At the PBEsol level, In2Ga4AlAs7 [Imm2] (remark: doubtful: the gap is so narrow that the bands may be inverted) shows a mean electron effective mass of 0.02 m_e.
At the PBE+D3 level, BiInSe2Te [R3m] shows a calculated smallest direct gap of 0.476 eV.